DFT results

NbHfB2 in Amm2
functional: OFR2
energy of formation: -0.81 eV per atom

barium lead selenide Ba$_2$PbSe$_4$ in I4/mmm
functional: DFT (r2SCAN)
volume: 34.1 Å³ per atom

LaHfSbO$_6$ in P312, biaxial ε$_∥$ = -0.5%, (11$\bar{2}$0) plane
functional: hybrid DFT (HSE06)
computed smallest direct gap: 5.276 eV
median energy of the optical transitions: 11.01 eV
energy relative to the unstrained cell: 0.568 meV/atom
mean in-plane stress, positive in tension: -1.049 GPa

magnesium mercury selenide Mg$_2$Hg$_3$Se$_5$ in I$\bar{4}$m2
functional: WC
volume: 27.5 Å³ per atom